According to r2SCAN, Cu substituting for N in ditungsten nitride (space group I41/amd, no. 141) has a Cu Bader charge of -0.96 e, a Cu magnetic moment of 0.0 μB, a relaxation volume ΔV_rel of 11.4 Å3, a shortest Cu-W interatomic distance of 2.32 angstrom and a shortest Cu-N interatomic distance of 2.97 angstrom.